First-principles data

Formula & Case & Theory & Remark & Initial-state O 1s binding-energy shift (relative to its element's mean in the defect-free film) [eV] & Initial-state O 1s binding-energy shift (relative to the same atom without the defect) [eV] \\
\hline
a-InGaZnO$_4$ model prepared by cooling at 3 K/ps & O atom (bonded to 1 In, 1 Ga and 1 Zn; 2.87 Å from the defect) at an O vacancy holding one H (charge +1; as H on metal; the missing O was bonded to 1 In, 1 Ga and 2 Zn; nearest metals Zn at 1.8 Å, In at 2.2 Å, Zn at 2.3 Å, Zn at 3.0 Å and Ga at 3.1 Å) & r2SCAN meta-GGA & not checked against measurements; a learned potential made the glass; without the cell's charged background, about 0.2 eV higher per unit of positive charge; with the core hole its sign may differ & -0.14 & 0.13 \\